Calculated properties

crystal & symmetry & case & functional & result \\
\hline
FeSi$_{2}$(001) surface & P4/mmm & thickness t = 5.1 Å & r2SCAN & surface formation energy 2.3 J m-2 \\
Ir$_{3}$Sc$_{5}$ & P6$_{3}$/mcm & neutral O interstitial, 32-site supercell & r2SCAN & maximum host-atom displacement 0.211 angstrom \\